Relaxed structures from a DFT study of Si on Ga's site at the P core of the Lomer edge dislocation in GaP (F-43m)

They can include metastable forms and reference structures, such as a clean host or a free molecule. Learned potentials proposed many of the starting structures, and made any amorphous part.

The defect in the dipole's cell (Ga279P280Si, charge -1), relaxed in r2SCAN:
560
Lattice="19.1433 -19.3605 -1.9294 19.1434 19.3605 1.9258 0 0 15.4207" pbc="T T T"
Ga 19.163 -17.298 -0.002
P 21.18 -15.919 -0.003
P 17.372 -15.848 -0.004
Ga 19.661 -11.763 -0.001
Ga 23.492 -11.809 -0.002
Ga 15.908 -11.674 -0.004
Ga 12.123 -11.52 -0.014
P 25.49 -10.466 -0.003
P 21.597 -10.382 -0.002
P 14.062 -10.281 0.011
P 17.817 -10.335 -0.001
P 10.207 -10.245 -0.002
Ga 8.294 -6.409 -0.002
Ga 12.121 -6.409 -0.002
Ga 15.873 -6.31 -0.001
Ga 19.6 -6.217 -0.002
Ga 23.464 -6.204 -0.003
Ga 27.388 -6.148 -0.003
Ga 31.315 -6.149 -0.004
P 10.207 -5.158 -0.001
P 6.458 -5.021 -0.001
P 13.957 -5.021 -0.001
P 17.66 -4.841 -0.001
P 21.477 -4.825 -0.002
P 25.369 -4.774 -0.003
P 33.333 -4.773 -0.005
P 29.352 -4.7 -0.005
Ga 8.997 -1.187 -0.001
Ga 11.419 -1.187 -0.001
Ga 5.32 -0.788 0
Ga 15.095 -0.788 -0.001
Ga 1.462 -0.711 0
Ga 18.954 -0.711 -0.002
Ga 22.844 -0.666 -0.002
Ga 35.857 -0.665 -0.003
Ga 26.791 -0.567 0.004
Ga 31.91 -0.566 0.004
P 18.782 -18.645 1.925
Ga 21.386 -14.552 1.925
Ga 17.578 -14.499 1.926
P 23.399 -13.205 1.925
P 19.536 -13.128 1.926
P 15.81 -12.994 1.926
Ga 10.207 -8.954 1.927
Ga 14.064 -8.969 1.926
Ga 17.826 -8.994 1.926
Ga 21.606 -8.992 1.926
Ga 25.486 -9.035 1.925
P 8.272 -7.7 1.927
P 12.142 -7.699 1.926
P 15.944 -7.628 1.926
P 19.692 -7.589 1.926
P 23.538 -7.611 1.925
P 27.414 -7.582 1.926
Ga 10.207 -3.878 1.927
Ga 6.575 -3.712 1.927
Ga 13.84 -3.712 1.927
Ga 17.471 -3.481 1.926
Ga 21.299 -3.448 1.925
Ga 25.246 -3.369 1.924
Ga 33.455 -3.368 1.922
Ga 29.351 -3.253 1.917
P 8.451 -2.426 1.927
P 11.964 -2.427 1.927
P 4.915 -2.127 1.927
P 15.5 -2.127 1.926
P 19.291 -2.063 1.926
P 23.158 -2.032 1.926
P 35.544 -2.031 1.924
P 27.173 -1.927 1.921
P 31.528 -1.926 1.922
Ga 7.858 1.832 1.927
Ga 12.558 1.832 1.927
Ga 3.882 2.015 1.928
Ga 16.534 2.015 1.926
Ga 20.395 2.062 1.927
Ga 24.154 2.121 1.926
Ga 34.546 2.123 1.926
Ga 27.691 2.548 1.95
Ga 31.006 2.548 1.947
P 10.208 2.981 1.927
P 5.988 3.329 1.927
P 14.427 3.329 1.926
P 18.379 3.442 1.926
P 22.186 3.513 1.923
P 25.758 3.766 1.92
P 32.94 3.765 1.92
Ga 8.268 7.41 1.927
Ga 12.147 7.411 1.927
Ga 16.066 7.552 1.927
Ga 19.896 7.598 1.926
Ga 23.649 7.687 1.923
Ga 27.434 7.841 1.91
P 10.207 8.873 1.927
P 14.068 8.895 1.927
P 17.96 8.979 1.926
P 21.741 9.026 1.927
P 25.496 9.08 1.938
Ga 19.958 13.143 1.926
Ga 23.686 13.051 1.925
Ga 16.095 13.157 1.926
P 18.081 14.536 1.926
P 21.898 14.519 1.926
P 29.348 4.136 1.974
P 14.062 -10.281 3.841
Ga 19.163 -17.299 3.853
P 21.18 -15.919 3.853
P 17.372 -15.848 3.856
Ga 19.661 -11.763 3.853
Ga 23.491 -11.809 3.852
Ga 15.908 -11.674 3.856
Ga 12.123 -11.52 3.867
P 25.489 -10.468 3.852
P 21.597 -10.383 3.852
P 17.817 -10.335 3.852
P 10.207 -10.245 3.855
Ga 8.294 -6.409 3.856
Ga 12.12 -6.409 3.855
Ga 15.873 -6.31 3.854
Ga 19.6 -6.218 3.853
Ga 23.463 -6.204 3.853
Ga 27.388 -6.142 3.852
Ga 31.314 -6.142 3.852
P 10.207 -5.158 3.854
P 6.458 -5.021 3.854
P 13.957 -5.022 3.854
P 17.66 -4.841 3.853
P 21.476 -4.826 3.853
P 25.368 -4.771 3.853
P 33.333 -4.771 3.851
P 29.351 -4.685 3.852
Ga 8.997 -1.187 3.854
Ga 11.419 -1.187 3.855
Ga 5.321 -0.788 3.855
Ga 15.095 -0.788 3.854
Ga 1.462 -0.711 3.855
Ga 18.954 -0.711 3.853
Ga 22.843 -0.666 3.854
Ga 35.859 -0.665 3.851
Ga 26.775 -0.597 3.852
Ga 31.925 -0.595 3.852
P 7.424 0.515 3.855
P 12.991 0.515 3.854
P 3.517 0.668 3.855
P 16.899 0.669 3.853
P 20.778 0.715 3.854
P 24.652 0.806 3.853
P 34.051 0.806 3.852
P 28.237 1.27 3.854
P 30.461 1.269 3.851
Ga 10.208 4.448 3.854
Ga 6.148 4.713 3.855
Ga 14.268 4.713 3.854
Ga 18.172 4.808 3.854
Ga 21.98 4.861 3.853
Ga 25.667 5.062 3.853
Ga 33.031 5.063 3.852
Si 29.348 5.318 3.852
P 8.246 5.964 3.854
P 12.169 5.964 3.854
P 16.159 6.155 3.854
P 20.022 6.233 3.853
P 23.746 6.368 3.853
P 27.484 6.525 3.852
P 31.212 6.524 3.852
Ga 10.208 10.318 3.855
Ga 14.073 10.326 3.855
Ga 17.951 10.369 3.853
Ga 21.732 10.367 3.853
Ga 25.494 10.391 3.853
P 23.614 11.733 3.853
P 12.145 11.779 3.855
P 16.02 11.751 3.854
P 19.865 11.773 3.853
Ga 18.26 15.913 3.854
Ga 22.087 15.88 3.853
P 20.268 17.297 3.854
P 29.348 4.136 5.729
P 18.782 -18.645 5.781
Ga 21.396 -14.552 5.781
Ga 17.6 -14.496 5.783
P 23.405 -13.205 5.78
P 19.552 -13.125 5.782
P 15.839 -12.994 5.783
Ga 10.207 -8.958 5.79
Ga 14.06 -8.98 5.775
Ga 17.825 -8.995 5.78
Ga 21.606 -8.992 5.78
Ga 25.486 -9.035 5.779
P 8.272 -7.704 5.781
P 12.142 -7.703 5.781
P 15.94 -7.634 5.776
P 19.692 -7.589 5.78
P 23.538 -7.611 5.78
P 27.414 -7.582 5.779
Ga 10.207 -3.879 5.783
Ga 6.575 -3.712 5.782
Ga 13.841 -3.712 5.782
Ga 17.471 -3.481 5.781
Ga 21.299 -3.448 5.781
Ga 25.246 -3.37 5.783
Ga 33.455 -3.368 5.781
Ga 29.351 -3.253 5.788
P 8.451 -2.427 5.782
P 11.964 -2.428 5.782
P 4.915 -2.128 5.782
P 15.5 -2.127 5.781
P 19.291 -2.064 5.781
P 23.158 -2.032 5.781
P 35.544 -2.031 5.779
P 27.173 -1.927 5.783
P 31.528 -1.926 5.783
Ga 7.858 1.832 5.782
Ga 12.558 1.832 5.782
Ga 3.882 2.015 5.783
Ga 16.533 2.015 5.781
Ga 20.395 2.062 5.781
Ga 24.154 2.121 5.78
Ga 34.546 2.123 5.779
Ga 27.691 2.548 5.759
Ga 31.005 2.548 5.754
P 10.208 2.981 5.782
P 5.988 3.329 5.782
P 14.427 3.329 5.782
P 18.378 3.442 5.782
P 22.185 3.513 5.784
P 25.758 3.766 5.786
P 32.939 3.765 5.785
Ga 8.269 7.409 5.782
Ga 12.147 7.409 5.782
Ga 16.067 7.551 5.781
Ga 19.897 7.598 5.78
Ga 23.649 7.687 5.783
Ga 27.434 7.841 5.794
P 10.208 8.871 5.782
P 14.07 8.892 5.782
P 17.961 8.979 5.78
P 21.741 9.026 5.779
P 25.496 9.08 5.768
Ga 19.958 13.143 5.781
Ga 23.686 13.051 5.78
Ga 16.095 13.157 5.781
P 18.082 14.536 5.781
P 21.898 14.519 5.781
Ga 19.165 -17.299 7.708
P 21.183 -15.919 7.708
P 17.376 -15.848 7.708
Ga 19.666 -11.761 7.71
Ga 23.494 -11.808 7.708
Ga 15.912 -11.67 7.71
Ga 12.144 -11.511 7.716
P 25.491 -10.465 7.708
P 21.601 -10.38 7.709
P 10.207 -10.257 7.71
P 14.076 -10.265 7.708
P 17.822 -10.333 7.709
Ga 8.293 -6.413 7.71
Ga 12.122 -6.413 7.71
Ga 15.871 -6.314 7.706
Ga 19.6 -6.218 7.708
Ga 23.464 -6.204 7.708
Ga 27.388 -6.148 7.709
Ga 31.314 -6.149 7.708
P 10.207 -5.162 7.709
P 6.458 -5.023 7.709
P 13.957 -5.023 7.709
P 17.658 -4.844 7.707
P 21.477 -4.826 7.708
P 25.369 -4.774 7.709
P 33.333 -4.773 7.707
P 29.352 -4.7 7.71
Ga 8.997 -1.188 7.71
Ga 11.419 -1.188 7.71
Ga 5.32 -0.789 7.71
Ga 15.095 -0.789 7.709
Ga 1.462 -0.712 7.71
Ga 18.953 -0.712 7.709
Ga 22.844 -0.666 7.708
Ga 35.857 -0.665 7.706
Ga 26.791 -0.568 7.701
Ga 31.91 -0.566 7.7
P 7.424 0.514 7.71
P 12.991 0.514 7.71
P 3.516 0.668 7.71
P 16.899 0.668 7.708
P 20.776 0.715 7.709
P 24.653 0.804 7.708
P 34.049 0.805 7.707
P 28.236 1.316 7.699
P 30.463 1.316 7.695
Ga 10.208 4.448 7.71
Ga 6.151 4.713 7.71
Ga 14.264 4.713 7.709
Ga 18.162 4.809 7.71
Ga 21.957 4.865 7.71
Ga 25.651 5.084 7.715
Ga 33.048 5.084 7.714
Ga 29.35 5.364 7.708
P 8.248 5.964 7.71
P 12.167 5.964 7.71
P 16.153 6.156 7.71
P 20.005 6.237 7.709
P 23.718 6.367 7.71
P 27.415 6.562 7.714
P 31.285 6.562 7.713
Ga 10.208 10.318 7.709
Ga 14.073 10.326 7.708
Ga 17.952 10.368 7.708
Ga 21.732 10.366 7.708
Ga 25.498 10.38 7.702
P 23.618 11.727 7.703
P 12.145 11.779 7.708
P 16.021 11.75 7.709
P 19.866 11.772 7.708
Ga 18.26 15.913 7.709
Ga 22.087 15.879 7.708
P 20.268 17.297 7.708
P 18.783 -18.645 9.635
Ga 21.397 -14.552 9.635
Ga 17.598 -14.496 9.636
P 23.406 -13.205 9.635
P 19.552 -13.126 9.636
P 15.839 -12.993 9.636
Ga 10.207 -8.963 9.637
Ga 14.069 -8.969 9.637
Ga 17.828 -8.993 9.636
Ga 21.608 -8.99 9.637
Ga 25.487 -9.034 9.637
P 8.272 -7.705 9.637
P 12.142 -7.705 9.637
P 15.947 -7.626 9.637
P 19.694 -7.588 9.636
P 23.54 -7.609 9.637
P 27.414 -7.58 9.638
Ga 10.207 -3.881 9.637
Ga 6.574 -3.714 9.637
Ga 13.841 -3.714 9.637
Ga 17.47 -3.485 9.636
Ga 21.299 -3.448 9.635
Ga 25.249 -3.363 9.633
Ga 33.452 -3.362 9.631
Ga 29.351 -3.246 9.627
P 8.451 -2.429 9.637
P 11.964 -2.43 9.637
P 4.915 -2.128 9.637
P 15.5 -2.128 9.636
P 19.29 -2.066 9.636
P 23.157 -2.031 9.636
P 35.544 -2.029 9.634
P 27.175 -1.916 9.629
P 31.527 -1.915 9.629
Ga 7.859 1.832 9.637
Ga 12.557 1.832 9.637
Ga 3.884 2.014 9.638
Ga 16.532 2.015 9.636
Ga 20.393 2.062 9.637
Ga 24.156 2.126 9.638
Ga 34.545 2.127 9.637
Ga 27.699 2.558 9.641
Ga 31 2.558 9.637
P 10.208 2.98 9.637
P 5.989 3.329 9.637
P 14.426 3.329 9.636
P 18.376 3.442 9.637
P 22.181 3.512 9.635
P 25.757 3.767 9.638
P 32.943 3.767 9.637
P 29.35 4.111 9.627
Ga 8.269 7.411 9.637
Ga 12.146 7.411 9.637
Ga 16.064 7.553 9.637
Ga 19.892 7.6 9.637
Ga 23.644 7.691 9.637
Ga 27.413 7.849 9.642
P 10.208 8.873 9.637
P 14.067 8.896 9.638
P 17.957 8.981 9.637
P 21.735 9.028 9.636
P 25.481 9.096 9.635
Ga 23.687 13.047 9.632
Ga 19.958 13.143 9.636
Ga 16.095 13.157 9.637
P 18.082 14.536 9.636
P 21.9 14.517 9.634
Ga 19.165 -17.299 11.563
P 21.183 -15.919 11.563
P 17.376 -15.848 11.564
Ga 19.666 -11.761 11.563
Ga 23.494 -11.809 11.563
Ga 15.912 -11.67 11.563
Ga 12.144 -11.511 11.558
P 25.491 -10.468 11.563
P 21.601 -10.381 11.563
P 10.207 -10.257 11.564
P 14.076 -10.265 11.565
P 17.822 -10.333 11.564
Ga 8.293 -6.413 11.564
Ga 12.122 -6.413 11.564
Ga 15.871 -6.313 11.568
Ga 19.6 -6.218 11.564
Ga 23.465 -6.2 11.564
Ga 27.389 -6.138 11.563
Ga 31.313 -6.137 11.563
P 10.207 -5.161 11.565
P 6.458 -5.023 11.565
P 13.957 -5.023 11.565
P 17.658 -4.843 11.566
P 21.477 -4.825 11.564
P 25.37 -4.766 11.564
P 33.331 -4.765 11.562
P 29.351 -4.678 11.563
Ga 8.997 -1.188 11.564
Ga 11.419 -1.188 11.564
Ga 5.321 -0.789 11.565
Ga 15.095 -0.788 11.564
Ga 1.463 -0.712 11.565
Ga 18.953 -0.712 11.563
Ga 22.844 -0.664 11.564
Ga 35.858 -0.663 11.562
Ga 26.786 -0.579 11.563
Ga 31.914 -0.578 11.563
P 7.425 0.514 11.565
P 12.991 0.514 11.564
P 3.517 0.668 11.566
P 16.898 0.668 11.563
P 20.776 0.715 11.564
P 24.652 0.806 11.563
P 34.05 0.806 11.562
P 28.236 1.292 11.565
P 30.463 1.292 11.561
Ga 10.208 4.447 11.564
Ga 6.152 4.713 11.565
Ga 14.264 4.713 11.564
Ga 18.162 4.809 11.564
Ga 21.96 4.864 11.563
Ga 25.653 5.088 11.563
Ga 33.047 5.088 11.563
Ga 29.35 5.35 11.562
P 8.248 5.964 11.565
P 12.167 5.964 11.564
P 16.152 6.156 11.564
P 20.006 6.235 11.564
P 23.717 6.368 11.563
P 27.419 6.562 11.563
P 31.281 6.563 11.563
Ga 10.208 10.319 11.566
Ga 14.071 10.327 11.567
Ga 17.949 10.371 11.564
Ga 21.729 10.368 11.564
Ga 25.489 10.391 11.563
P 23.611 11.735 11.563
P 12.144 11.78 11.567
P 16.018 11.752 11.565
P 19.863 11.774 11.564
Ga 18.26 15.913 11.564
Ga 22.088 15.876 11.564
P 20.269 17.295 11.564
P 18.782 -18.644 13.491
Ga 21.396 -14.552 13.49
Ga 17.599 -14.496 13.49
P 23.405 -13.205 13.491
P 19.552 -13.125 13.491
P 15.839 -12.994 13.49
Ga 10.207 -8.958 13.484
Ga 14.06 -8.98 13.498
Ga 17.826 -8.995 13.492
Ga 21.606 -8.992 13.491
Ga 25.486 -9.034 13.489
P 8.272 -7.703 13.493
P 12.142 -7.703 13.493
P 15.94 -7.634 13.497
P 19.692 -7.589 13.492
P 23.538 -7.61 13.49
P 27.414 -7.581 13.488
Ga 10.207 -3.879 13.491
Ga 6.575 -3.712 13.492
Ga 13.841 -3.712 13.492
Ga 17.472 -3.481 13.492
Ga 21.299 -3.447 13.491
Ga 25.249 -3.363 13.494
Ga 33.452 -3.362 13.493
Ga 29.351 -3.245 13.499
P 8.451 -2.427 13.492
P 11.964 -2.428 13.492
P 4.915 -2.127 13.493
P 15.5 -2.127 13.492
P 19.291 -2.063 13.491
P 23.158 -2.03 13.492
P 35.544 -2.029 13.49
P 27.175 -1.916 13.496
P 31.526 -1.914 13.496
Ga 7.859 1.832 13.492
Ga 12.557 1.832 13.492
Ga 3.884 2.014 13.493
Ga 16.532 2.015 13.491
Ga 20.393 2.062 13.491
Ga 24.156 2.126 13.488
Ga 34.544 2.127 13.488
Ga 27.699 2.559 13.488
Ga 31 2.558 13.485
P 10.208 2.981 13.492
P 5.989 3.329 13.492
P 14.426 3.329 13.492
P 18.375 3.442 13.492
P 22.181 3.512 13.492
P 25.756 3.767 13.488
P 32.942 3.767 13.488
P 29.349 4.111 13.497
Ga 8.27 7.409 13.492
Ga 12.146 7.409 13.492
Ga 16.065 7.551 13.492
Ga 19.892 7.6 13.49
Ga 23.644 7.691 13.49
Ga 27.413 7.849 13.484
P 10.208 8.872 13.492
P 14.068 8.893 13.492
P 17.957 8.98 13.491
P 21.735 9.028 13.491
P 25.481 9.096 13.492
Ga 23.687 13.047 13.494
Ga 19.957 13.143 13.492
Ga 16.093 13.161 13.492
P 18.081 14.537 13.492
P 21.899 14.517 13.493
P 7.424 0.515 15.42
P 12.991 0.515 15.42
P 3.516 0.668 15.421
P 16.899 0.668 15.419
P 20.777 0.716 15.419
P 24.653 0.804 15.418
P 34.048 0.806 15.418
P 28.236 1.316 15.43
P 30.463 1.316 15.427
Ga 10.208 4.448 15.42
Ga 6.151 4.713 15.42
Ga 14.264 4.713 15.419
Ga 18.162 4.809 15.419
Ga 21.957 4.865 15.417
Ga 25.651 5.085 15.412
Ga 33.048 5.084 15.411
Ga 29.35 5.364 15.417
P 8.248 5.964 15.42
P 12.167 5.964 15.42
P 16.153 6.156 15.42
P 20.005 6.237 15.418
P 23.717 6.367 15.417
P 27.415 6.562 15.412
P 31.285 6.562 15.412
Ga 10.208 10.319 15.419
Ga 14.072 10.326 15.418
Ga 17.952 10.369 15.419
Ga 21.732 10.366 15.419
Ga 25.498 10.38 15.425
P 23.618 11.727 15.424
P 12.145 11.78 15.417
P 16.02 11.751 15.419
P 19.866 11.772 15.42
Ga 18.259 15.914 15.42
Ga 22.087 15.88 15.419
P 20.267 17.298 15.419
